Relaxed structures from a DFT study of these cases:
- an O vacancy with added F near the interface of SiO2 on the polar faces of 4H-SiC
- an O vacancy near the interface of SiO2 on the polar faces of 4H-SiC

They can include metastable forms and reference structures, such as a clean host or a free molecule. Learned potentials proposed many of the starting structures, and made any amorphous part.

A periodic cell (C91FH8O62Si120, net moment 1 μB), relaxed in r2SCAN:
282
Lattice="11.0972 0 0 -0.4268 11.089 0 -0.8096 0.6209 25.9901" pbc="T T T"
C 4.035 4.636 0.498
C 3.15 7.63 0.623
C 7.931 1.042 0.727
C 4.89 1.644 0.662
C 0.947 5.3 0.716
C 6.134 6.862 0.692
C 8.245 9.027 0.694
C 10.827 0.112 0.764
C 1.859 2.383 0.759
C 9.987 3.05 0.772
C 7.007 3.889 0.768
C 9.157 6.063 0.81
C 0.16 8.287 0.794
C 5.282 9.82 0.768
C 2.29 10.557 0.755
Si 3.594 2.905 1.242
Si 2.731 5.855 1.16
Si 6.568 2.175 1.341
Si 5.715 5.129 1.284
Si 7.829 7.32 1.343
Si 4.857 8.088 1.323
Si 1.872 8.816 1.338
Si 7.009 10.322 1.263
Si 1.436 0.662 1.377
Si 0.579 3.579 1.374
Si 8.712 4.314 1.383
Si -0.249 6.583 1.424
Si 9.958 9.496 1.368
Si 4.007 11.042 1.356
Si 9.607 1.365 1.486
C 2.735 5.841 3.115
C 6.577 2.148 3.227
C 3.601 2.899 3.162
C 5.713 5.108 3.185
C 7.861 7.315 3.225
C 4.864 8.07 3.206
C 1.889 8.801 3.224
C 9.984 9.517 3.249
C 7.018 10.309 3.182
C 4.019 11.032 3.233
C 1.453 0.665 3.254
C 9.586 1.385 3.32
C 0.601 3.607 3.252
C 8.719 4.351 3.254
C -0.236 6.568 3.277
Si 3.17 1.175 3.85
Si 5.295 3.384 3.835
Si 2.324 4.124 3.815
Si 7.424 5.59 3.845
Si 4.435 6.338 3.812
Si 1.483 7.068 3.841
Si 6.579 8.568 3.826
Si 6.157 0.425 3.851
Si 0.196 1.893 3.911
Si 8.283 2.628 3.881
Si 10.43 4.84 3.882
Si 9.569 7.8 3.878
Si 3.593 9.303 3.856
Si 0.605 10.022 3.871
Si 8.713 10.747 3.888
C 6.165 0.411 5.743
C 5.307 3.374 5.734
C 2.336 4.12 5.725
C 7.437 5.589 5.735
C 4.449 6.337 5.717
C 1.488 7.067 5.736
C 6.586 8.559 5.725
C 3.603 9.298 5.749
C 3.179 1.167 5.751
C 0.195 1.892 5.785
C 8.292 2.625 5.761
C 10.438 4.843 5.76
C 9.581 7.801 5.759
C 0.616 10.024 5.764
C 8.72 10.749 5.768
Si 1.477 0.663 6.394
Si 9.575 1.389 6.378
Si 6.582 2.131 6.369
Si 3.608 2.887 6.377
Si 0.635 3.623 6.373
Si 8.724 4.355 6.364
Si 5.726 5.104 6.35
Si 2.759 5.838 6.372
Si -0.219 6.572 6.362
Si 7.863 7.321 6.352
Si 4.882 8.06 6.36
Si 1.904 8.792 6.379
Si 10.007 9.525 6.389
Si 7.012 10.271 6.385
Si 4.033 11.02 6.38
C 9.582 1.384 8.249
C 8.737 4.35 8.24
C 5.732 5.102 8.232
C -0.206 6.574 8.238
C 7.87 7.325 8.227
C 1.484 0.663 8.283
C 6.586 2.12 8.25
C 3.617 2.879 8.276
C 0.649 3.621 8.251
C 2.764 5.834 8.269
C 4.893 8.056 8.253
C 1.912 8.79 8.269
C 10.017 9.528 8.273
C 7.02 10.273 8.275
C 4.039 11.014 8.276
Si 10.046 3.099 8.845
Si 7 3.85 8.83
Si 9.17 6.106 8.82
Si 7.881 0.91 8.907
Si 4.889 1.645 8.929
Si 1.916 2.394 8.918
Si 4.04 4.601 8.909
Si 1.06 5.338 8.904
Si 6.173 6.821 8.874
Si 3.195 7.557 8.904
Si 0.205 8.293 8.893
Si 8.303 9.038 8.894
Si 5.316 9.777 8.909
Si 2.338 10.516 8.907
Si -0.658 11.259 8.901
C 10.066 3.085 10.706
C 7.002 3.838 10.68
C 9.18 6.109 10.669
C 7.893 0.913 10.816
C 1.921 2.399 10.825
C 4.053 4.599 10.816
C 1.067 5.332 10.815
C 6.186 6.815 10.765
C 3.209 7.556 10.807
C 0.209 8.285 10.783
C 8.31 9.035 10.789
C 5.325 9.775 10.81
C 2.342 10.515 10.795
C -0.654 11.264 10.793
C 4.895 1.643 10.857
Si 8.749 4.345 11.1
Si 1.487 0.664 11.407
Si 9.602 1.416 11.448
Si 6.622 2.153 11.444
Si 5.788 5.081 11.38
Si 2.781 5.834 11.448
Si -0.239 6.551 11.396
Si 7.899 7.287 11.379
Si 4.925 8.044 11.437
Si 1.915 8.788 11.409
Si 10.03 9.532 11.391
Si 7.035 10.27 11.431
Si 3.616 2.89 11.497
Si 0.619 3.611 11.456
Si 4.04 10.991 11.467
C 8.763 4.328 12.825
C 1.498 0.662 13.264
C 5.839 5.064 13.259
C -0.257 6.522 13.301
C 7.926 7.256 13.275
C 1.91 8.783 13.284
C 10.041 9.545 13.26
C 7.043 10.269 13.32
C 9.605 1.441 13.425
C 6.643 2.163 13.375
C 0.587 3.611 13.415
C 2.808 5.848 13.355
C 4.958 8.03 13.359
C 4.049 10.971 13.388
C 3.603 2.906 13.464
Si 7.658 5.426 13.795
Si 9.62 7.801 13.842
Si 8.377 2.867 13.88
Si 10.218 4.781 13.856
Si 4.582 6.284 13.907
Si 1.451 7.064 13.901
Si 6.688 8.514 13.944
Si 0.647 10.027 13.88
Si 8.753 10.766 13.922
Si 6.195 0.418 13.965
Si 3.184 1.128 13.965
Si 0.247 1.856 13.998
Si 5.373 3.397 13.953
Si 2.27 4.186 14.043
Si 3.612 9.196 13.976
C 8.738 4.395 15.15
H 1.305 7.147 15.351
O 4.829 6.142 15.54
O 9.556 7.931 15.473
O 0.706 10.175 15.527
O 6.093 0.437 15.585
O 2.973 1 15.596
O 5.555 3.605 15.584
O 7.006 8.556 15.579
O 3.502 8.866 15.577
O 8.756 10.511 15.554
O 0.442 1.625 15.658
O 2.015 4.493 15.659
Si 8.503 8.998 16.112
Si 1.547 0.509 16.227
H 8.716 4.434 16.237
Si 5.223 4.889 16.51
Si 3.339 8.189 17.042
H 10.383 1.735 17.12
Si 2.448 5.139 17.091
O 2.568 6.756 17.096
Si 6.224 0.764 17.151
O 7.44 1.811 17.344
O 3.914 4.526 17.389
O 4.874 1.475 17.718
O 6.299 5.259 17.653
O 4.803 8.073 17.718
O 8.776 8.956 17.674
O 1.213 11.446 17.829
O 2.523 9.229 17.941
O 6.098 10.434 17.892
O 10 1.535 17.985
O 1.527 4.627 18.318
Si 8.596 2.169 18.418
O 8.722 3.793 18.556
Si 5.656 9.072 18.661
O 8.982 6.516 18.784
Si 1.586 10.183 18.849
Si 8.485 8.05 18.969
Si 4.534 2.213 19.128
Si 5.87 5.022 19.243
O 6.895 8.186 19.209
O 2.981 2.635 19.284
O 5.49 3.464 19.422
Si 8.683 5.096 19.526
Si 1.874 3.744 19.649
H 4.805 5.919 19.683
O 8.144 1.458 19.809
O 4.801 9.514 19.944
O 7.196 5.251 20.143
O 4.927 1.126 20.247
O 0.506 3.053 20.175
O 9.293 8.72 20.183
O 2.46 10.617 20.188
F -0.261 10.891 20.352
Si 4.022 10.732 20.649
O 9.739 4.857 20.717
O 2.404 4.709 20.873
Si 9.885 9.872 21.114
Si -0.529 3.595 21.308
Si 8.499 1.237 21.364
O 8.726 10.857 21.642
O 9.558 2.416 21.736
O 0.995 6.746 21.771
O 7.138 1.241 22.246
Si 1.615 5.29 22.174
O -0.326 9.099 22.215
O 4.505 10.664 22.198
O 0.399 4.23 22.501
Si 0.144 7.669 22.796
Si 5.538 11.564 23.078
O 9.921 6.807 23.211
O 2.506 5.545 23.503
O 5.091 1.491 23.931
O 8.809 4.451 24.084
O 1.113 7.93 24.072
O 4.067 3.703 24.215
O 6.189 10.667 24.237
O 9.722 2.017 24.316
O 5.052 5.993 24.305
O 3.913 8.194 24.265
O 6.65 8.247 24.275
O 2.366 10.136 24.329
O -0.035 11.228 24.327
O 2.522 1.626 24.397
O 8.713 10.342 24.373
Si 9.557 5.869 24.47
Si 3.647 5.185 24.599
Si 3.982 2.224 24.788
Si 5.294 7.515 24.815
Si 2.422 8.578 24.768
Si 7.294 9.669 24.828
Si 1.459 11.324 24.905
Si 9.607 11.619 24.897
Si 8.763 3.118 25.038
O 7.403 2.149 25.318
O -0.121 5.663 25.276
O 8.51 6.748 25.35
H 0.974 3.015 25.654
H 6.231 4.495 25.663
H -0.667 8.863 25.69
H 4.443 10.458 25.665

A periodic cell (C91FH8O62Si120, charge -1), relaxed in r2SCAN:
282
Lattice="11.0972 0 0 -0.4268 11.089 0 -0.8096 0.6209 25.9901" pbc="T T T"
C 4.035 4.635 0.494
C 3.15 7.63 0.616
C 7.934 1.044 0.723
C 4.891 1.645 0.661
C 0.948 5.301 0.712
C 6.134 6.862 0.687
C 8.245 9.027 0.687
C 10.829 0.113 0.762
C 1.86 2.384 0.757
C 9.988 3.052 0.772
C 7.009 3.889 0.765
C 9.159 6.065 0.805
C 0.161 8.288 0.79
C 5.283 9.821 0.764
C 2.291 10.559 0.753
Si 3.596 2.905 1.238
Si 2.733 5.856 1.153
Si 6.569 2.175 1.336
Si 5.714 5.129 1.278
Si 7.83 7.321 1.335
Si 4.857 8.088 1.315
Si 1.874 8.817 1.331
Si 7.011 10.322 1.254
Si 1.437 0.661 1.372
Si 0.58 3.58 1.37
Si 8.714 4.316 1.378
Si -0.247 6.584 1.419
Si 9.958 9.497 1.36
Si 4.008 11.042 1.351
Si 9.61 1.365 1.481
C 2.737 5.84 3.111
C 6.579 2.148 3.224
C 3.602 2.898 3.16
C 0.603 3.607 3.25
C 5.714 5.108 3.18
C 7.862 7.315 3.219
C 4.865 8.07 3.201
C 1.891 8.801 3.22
C 9.986 9.516 3.244
C 7.02 10.31 3.177
C 4.021 11.031 3.23
C 1.455 0.665 3.251
C 9.587 1.385 3.317
C 8.721 4.352 3.25
C -0.234 6.567 3.274
Si 6.159 0.425 3.847
Si 3.172 1.175 3.847
Si 5.297 3.384 3.831
Si 2.326 4.124 3.811
Si 7.426 5.59 3.84
Si 4.437 6.338 3.808
Si 1.485 7.068 3.837
Si 6.581 8.568 3.821
Si 0.197 1.892 3.908
Si 8.285 2.628 3.877
Si 10.432 4.84 3.878
Si 9.57 7.799 3.873
Si 3.595 9.302 3.852
Si 0.606 10.022 3.866
Si 8.714 10.747 3.883
C 6.167 0.41 5.739
C 3.181 1.166 5.747
C 5.309 3.373 5.73
C 2.338 4.119 5.722
C 7.439 5.588 5.731
C 4.451 6.336 5.712
C 1.491 7.066 5.732
C 6.588 8.558 5.72
C 3.605 9.297 5.745
C 0.197 1.891 5.781
C 8.293 2.624 5.757
C 10.44 4.843 5.756
C 9.583 7.8 5.755
C 0.619 10.023 5.76
C 8.722 10.748 5.763
Si 5.728 5.103 6.348
Si 7.865 7.32 6.349
Si 1.48 0.661 6.393
Si 9.577 1.388 6.375
Si 6.584 2.13 6.367
Si 3.61 2.886 6.376
Si 0.637 3.622 6.371
Si 8.726 4.353 6.361
Si 2.761 5.837 6.37
Si -0.217 6.571 6.36
Si 4.884 8.059 6.357
Si 1.906 8.791 6.377
Si 10.009 9.524 6.386
Si 7.014 10.271 6.382
Si 4.035 11.019 6.378
C 9.584 1.383 8.245
C 6.588 2.118 8.247
C 0.651 3.619 8.247
C 8.739 4.348 8.236
C 5.734 5.1 8.228
C -0.204 6.572 8.233
C 7.872 7.323 8.222
C 4.895 8.054 8.248
C 1.486 0.662 8.28
C 3.62 2.877 8.272
C 2.767 5.831 8.265
C 1.915 8.788 8.264
C 10.019 9.526 8.268
C 7.023 10.271 8.27
C 4.042 11.013 8.271
Si 10.049 3.096 8.845
Si 7.003 3.848 8.828
Si 9.173 6.104 8.818
Si 7.883 0.909 8.906
Si 4.891 1.644 8.931
Si 1.918 2.392 8.919
Si 4.042 4.598 8.91
Si 1.062 5.336 8.905
Si 6.176 6.819 8.872
Si 3.198 7.555 8.903
Si 0.207 8.291 8.892
Si 8.306 9.037 8.892
Si 5.318 9.776 8.908
Si 2.341 10.514 8.907
Si -0.655 11.257 8.901
C 10.07 3.082 10.703
C 7.005 3.835 10.676
C 9.183 6.106 10.664
C 7.896 0.911 10.812
C 1.924 2.397 10.823
C 4.055 4.595 10.814
C 1.07 5.328 10.813
C 6.189 6.812 10.759
C 3.212 7.553 10.801
C 0.212 8.282 10.778
C 8.312 9.033 10.783
C 5.327 9.773 10.806
C 2.346 10.513 10.791
C -0.651 11.262 10.788
C 4.897 1.641 10.856
Si 8.752 4.342 11.1
Si 1.49 0.662 11.409
Si 6.625 2.15 11.445
Si 5.791 5.078 11.379
Si -0.235 6.548 11.397
Si 7.901 7.284 11.377
Si 4.928 8.041 11.436
Si 1.918 8.785 11.411
Si 10.033 9.53 11.39
Si 7.037 10.268 11.431
Si 9.606 1.413 11.452
Si 3.617 2.887 11.504
Si 0.622 3.606 11.463
Si 2.784 5.832 11.451
Si 4.043 10.989 11.473
C 8.767 4.324 12.822
C 1.5 0.658 13.256
C 5.842 5.06 13.252
C -0.253 6.519 13.297
C 7.929 7.252 13.266
C 4.963 8.027 13.348
C 1.914 8.781 13.277
C 10.044 9.542 13.252
C 7.045 10.268 13.313
C 9.61 1.438 13.422
C 6.645 2.161 13.371
C 0.589 3.605 13.417
C 2.812 5.846 13.352
C 4.051 10.969 13.388
C 3.603 2.902 13.467
Si 7.66 5.422 13.792
Si 9.623 7.8 13.837
Si 8.381 2.862 13.88
Si 10.222 4.777 13.856
Si 4.588 6.283 13.908
Si 1.456 7.065 13.904
Si 6.69 8.511 13.938
Si 0.652 10.026 13.884
Si 8.756 10.762 13.919
Si 6.196 0.415 13.971
Si 3.179 1.119 13.981
Si 0.255 1.843 14.016
Si 5.373 3.393 13.954
Si 3.616 9.19 13.985
Si 2.27 4.187 14.053
C 8.74 4.393 15.147
H 1.308 7.15 15.352
O 4.848 6.134 15.531
O 9.553 7.924 15.463
O 0.708 10.163 15.515
O 8.755 10.505 15.545
O 6.106 0.442 15.586
O 2.965 0.982 15.598
O 5.559 3.602 15.579
O 7.009 8.551 15.566
O 3.52 8.841 15.568
O 0.448 1.603 15.659
O 2.007 4.515 15.658
Si 8.504 8.993 16.111
H 8.717 4.432 16.233
Si 1.552 0.476 16.289
Si 5.221 4.884 16.512
Si 2.446 5.168 17.095
O 2.579 6.777 17.093
Si 3.337 8.234 17.078
Si 6.223 0.766 17.161
H 10.413 1.727 17.16
O 7.441 1.82 17.343
O 3.904 4.529 17.375
O 4.877 1.494 17.706
O 6.297 5.236 17.657
O 4.824 8.069 17.714
O 8.771 8.952 17.663
O 2.576 9.306 17.941
O 6.099 10.438 17.894
O 1.179 11.406 17.859
O 9.992 1.549 18.01
O 1.524 4.648 18.317
Si 8.589 2.187 18.425
O 8.718 3.816 18.558
Si 5.656 9.073 18.675
O 8.989 6.54 18.836
Si 1.372 9.976 18.934
Si 8.505 8.087 18.991
Si 4.51 2.188 19.131
Si 5.853 5.002 19.246
O 6.91 8.197 19.214
O 2.965 2.643 19.271
O 5.465 3.449 19.434
Si 8.67 5.11 19.543
Si 1.86 3.745 19.64
H 4.789 5.907 19.672
O 8.127 1.487 19.816
O 4.826 9.508 19.968
O 7.175 5.245 20.149
O 4.896 1.098 20.239
O 0.482 3.078 20.162
O 9.301 8.808 20.173
O 2.423 10.547 20.227
Si 3.958 10.698 20.637
F -0.251 11.19 20.637
O 9.705 4.85 20.75
O 2.395 4.698 20.878
Si 9.957 9.955 21.081
Si -0.548 3.585 21.311
Si 8.492 1.217 21.362
O 8.681 10.828 21.632
O 9.549 2.402 21.749
O 0.992 6.739 21.771
Si 1.601 5.282 22.168
O -0.322 9.122 22.212
O 4.489 10.659 22.195
O 7.128 1.251 22.251
O 0.387 4.222 22.506
Si 0.144 7.692 22.767
Si 5.525 11.553 23.052
O 9.925 6.823 23.209
O 2.498 5.53 23.503
O 5.094 1.473 23.944
O 8.807 4.461 24.088
O 1.112 7.934 24.06
O 4.085 3.702 24.22
O 6.186 10.664 24.227
O 9.734 2.027 24.325
O 5.05 5.993 24.302
O 3.913 8.194 24.263
O 6.654 8.241 24.276
O 2.375 10.141 24.335
O -0.032 11.229 24.331
O 2.52 1.636 24.402
O 8.715 10.347 24.378
Si 9.566 5.879 24.458
Si 3.646 5.182 24.589
Si 3.988 2.22 24.782
Si 5.294 7.516 24.807
Si 2.418 8.58 24.753
Si 7.292 9.673 24.812
Si 1.462 11.328 24.899
Si 9.609 11.623 24.891
Si 8.766 3.124 25.034
O 7.407 2.154 25.317
O -0.118 5.659 25.274
O 8.522 6.756 25.349
H 0.975 3.016 25.652
H 6.231 4.495 25.66
H -0.664 8.862 25.685
H 4.446 10.461 25.661

A periodic cell (C91FH8O62Si120, net moment 1 μB), relaxed in r2SCAN:
282
Lattice="11.0972 0 0 -0.4268 11.089 0 -0.8096 0.6209 25.9901" pbc="T T T"
C 4.048 4.637 0.501
C 3.159 7.626 0.619
C 7.947 1.041 0.728
C 4.91 1.64 0.653
C 0.96 5.3 0.72
C 6.146 6.863 0.693
C 8.264 9.025 0.698
C 10.839 0.11 0.756
C 1.873 2.382 0.754
C 10.002 3.049 0.775
C 7.02 3.888 0.768
C 9.171 6.064 0.806
C 0.172 8.287 0.795
C 5.292 9.817 0.773
C 2.304 10.558 0.752
Si 3.609 2.903 1.236
Si 2.742 5.854 1.163
Si 6.582 2.175 1.34
Si 5.727 5.13 1.286
Si 7.842 7.319 1.345
Si 4.866 8.086 1.324
Si 1.884 8.816 1.336
Si 7.021 10.32 1.262
Si 1.447 0.66 1.372
Si 0.593 3.578 1.375
Si 8.726 4.314 1.38
Si -0.237 6.583 1.426
Si 9.972 9.497 1.369
Si 4.019 11.042 1.356
Si 9.621 1.363 1.486
C 2.741 5.842 3.118
C 6.585 2.149 3.227
C 3.609 2.898 3.16
C 5.72 5.109 3.187
C 7.867 7.316 3.226
C 4.869 8.07 3.208
C 1.896 8.803 3.224
C 7.025 10.31 3.183
C 4.025 11.033 3.234
C 1.459 0.666 3.252
C 9.593 1.385 3.321
C 0.609 3.607 3.254
C 8.726 4.353 3.253
C -0.23 6.569 3.279
C 9.991 9.518 3.251
Si 3.176 1.176 3.849
Si 5.301 3.385 3.835
Si 2.331 4.125 3.815
Si 7.43 5.591 3.846
Si 4.44 6.339 3.815
Si 1.488 7.07 3.843
Si 6.583 8.568 3.828
Si 6.162 0.426 3.852
Si 0.202 1.893 3.912
Si 8.29 2.63 3.881
Si 10.436 4.841 3.883
Si 9.574 7.801 3.88
Si 3.598 9.304 3.857
Si 0.611 10.024 3.872
Si 8.718 10.748 3.889
C 6.165 0.414 5.745
C 5.308 3.378 5.736
C 2.337 4.123 5.727
C 7.437 5.592 5.738
C 4.449 6.34 5.72
C 1.488 7.07 5.739
C 6.585 8.562 5.728
C 3.179 1.169 5.752
C 0.195 1.894 5.786
C 8.292 2.628 5.762
C 10.437 4.846 5.761
C 9.58 7.804 5.762
C 3.602 9.3 5.752
C 0.616 10.026 5.766
C 8.719 10.751 5.77
Si 1.477 0.665 6.396
Si 9.574 1.392 6.379
Si 6.581 2.135 6.37
Si 3.608 2.89 6.379
Si 0.635 3.626 6.374
Si 8.723 4.358 6.366
Si 5.725 5.108 6.354
Si 2.758 5.841 6.375
Si -0.221 6.575 6.365
Si 7.86 7.324 6.356
Si 4.88 8.063 6.364
Si 1.903 8.794 6.383
Si 10.005 9.528 6.392
Si 7.01 10.274 6.388
Si 4.032 11.023 6.383
C 8.729 4.355 8.243
C 5.725 5.109 8.238
C -0.214 6.579 8.241
C 7.861 7.329 8.232
C 1.478 0.667 8.285
C 9.575 1.389 8.251
C 6.58 2.124 8.253
C 3.612 2.883 8.278
C 0.642 3.626 8.252
C 2.758 5.839 8.273
C 4.885 8.061 8.26
C 1.906 8.794 8.273
C 10.009 9.532 8.276
C 7.012 10.276 8.279
C 4.033 11.018 8.28
Si 10.037 3.104 8.845
Si 6.992 3.855 8.833
Si 9.161 6.112 8.824
Si 7.873 0.914 8.91
Si 4.882 1.649 8.933
Si 1.909 2.399 8.918
Si 4.032 4.606 8.913
Si 1.052 5.345 8.907
Si 6.164 6.828 8.884
Si 3.188 7.562 8.912
Si 0.196 8.298 8.897
Si 8.295 9.043 8.899
Si 5.308 9.781 8.917
Si 2.331 10.52 8.91
Si -0.666 11.263 8.902
C 10.052 3.093 10.706
C 6.986 3.845 10.685
C 9.164 6.117 10.674
C 7.879 0.918 10.819
C 1.909 2.407 10.823
C 4.04 4.606 10.821
C 1.054 5.341 10.818
C 6.17 6.825 10.781
C 3.196 7.563 10.819
C 0.194 8.292 10.787
C 8.295 9.042 10.795
C 5.311 9.779 10.822
C 2.329 10.52 10.799
C -0.668 11.271 10.793
C 4.882 1.646 10.861
Si 8.733 4.352 11.103
Si 1.473 0.672 11.403
Si 9.587 1.422 11.447
Si 6.608 2.159 11.447
Si 5.774 5.089 11.389
Si -0.255 6.559 11.399
Si 7.884 7.296 11.391
Si 1.898 8.794 11.415
Si 10.014 9.539 11.394
Si 7.021 10.276 11.442
Si 3.604 2.897 11.495
Si 0.605 3.619 11.452
Si 2.767 5.84 11.458
Si 4.907 8.053 11.462
Si 4.025 10.994 11.476
C 8.743 4.336 12.827
C 1.479 0.675 13.258
C 5.821 5.074 13.269
C -0.28 6.53 13.302
C 7.906 7.267 13.291
C 1.883 8.79 13.289
C 10.018 9.554 13.262
C 7.024 10.277 13.333
C 9.585 1.449 13.421
C 6.625 2.17 13.377
C 0.569 3.623 13.404
C 2.789 5.852 13.369
C 4.931 8.043 13.403
C 4.025 10.973 13.401
C 3.59 2.913 13.456
Si 7.641 5.434 13.804
Si 8.359 2.875 13.882
Si 10.199 4.789 13.855
Si 4.563 6.288 13.934
Si 1.425 7.068 13.903
Si 9.601 7.812 13.854
Si 0.621 10.04 13.875
Si 8.735 10.776 13.93
Si 6.173 0.426 13.971
Si 3.166 1.141 13.956
Si 0.223 1.873 13.98
Si 5.357 3.405 13.958
Si 2.254 4.182 14.04
Si 6.67 8.524 13.973
Si 3.568 9.203 14.018
C 8.724 4.4 15.152
H 1.262 7.145 15.351
O 9.548 7.95 15.486
O 0.668 10.211 15.518
O 6.061 0.453 15.589
O 2.949 1.028 15.587
O 0.41 1.663 15.643
O 5.542 3.609 15.588
O 4.811 6.139 15.566
O 7.003 8.573 15.609
O 3.364 8.889 15.626
O 8.748 10.528 15.564
O 2.006 4.434 15.662
Si 8.505 9.019 16.14
Si 1.509 0.551 16.197
H 8.704 4.438 16.239
Si 5.207 4.882 16.53
Si 6.257 0.782 17.147
H 10.434 1.771 17.134
Si 2.422 5.073 17.099
O 2.489 6.686 17.079
Si 3.12 8.179 17.077
O 7.537 1.758 17.292
O 3.903 4.508 17.412
O 4.987 1.609 17.738
O 6.288 5.246 17.671
O 8.789 8.985 17.709
O 4.566 8.168 17.788
O 1.206 11.499 17.802
O 6.068 10.436 17.879
O 10.076 1.574 18.011
O 2.081 9.034 17.994
O 1.522 4.535 18.33
Si 8.641 2.164 18.4
O 8.719 3.79 18.527
Si 5.592 9.075 18.632
Si 2.321 10.547 18.557
O 8.99 6.503 18.693
Si 8.406 8 18.928
O 6.797 8.06 18.995
Si 4.606 2.248 19.181
O 3.028 2.587 19.325
Si 5.902 5.07 19.279
O 5.492 3.53 19.537
Si 8.726 5.101 19.481
Si 1.902 3.687 19.674
H 4.858 5.992 19.713
O 8.163 1.467 19.789
F -0.184 10.274 19.852
O 4.926 9.527 20.026
O 7.258 5.285 20.141
O 0.548 2.989 20.224
O 2.529 10.587 20.207
O 5.011 1.131 20.27
O 9.003 8.597 20.298
O 9.83 4.884 20.633
Si 4.102 10.741 20.692
O 2.434 4.674 20.88
Si 9.926 9.733 20.956
Si 8.595 1.232 21.323
Si -0.504 3.616 21.299
O 9.044 10.965 21.491
O 9.52 2.502 21.732
O 1.037 6.727 21.752
O -0.295 9.042 22.117
O 7.263 1.093 22.242
Si 1.647 5.277 22.171
O 4.53 10.678 22.25
O 0.413 4.242 22.503
Si 0.172 7.647 22.765
Si 5.599 11.562 23.101
O 9.95 6.791 23.198
O 2.526 5.55 23.504
O 5.172 1.56 23.891
O 1.123 7.933 24.05
O 8.823 4.455 24.091
O 4.068 3.707 24.217
O 9.749 2.023 24.31
O 5.073 5.99 24.31
O 3.924 8.182 24.263
O 6.662 8.253 24.273
O 2.384 10.125 24.331
O 8.712 10.356 24.343
O 6.18 10.674 24.303
O -0.014 11.226 24.326
O 2.577 1.6 24.376
Si 9.578 5.872 24.468
Si 3.663 5.189 24.604
Si 4.025 2.221 24.772
Si 5.309 7.515 24.816
Si 2.43 8.568 24.761
Si 7.31 9.669 24.837
Si 1.482 11.318 24.901
Si 9.623 11.619 24.884
Si 8.787 3.118 25.038
O 7.432 2.143 25.32
O -0.104 5.665 25.279
O 8.534 6.76 25.346
H 0.985 3.015 25.649
H 6.242 4.496 25.664
H -0.657 8.862 25.689
H 4.449 10.451 25.67
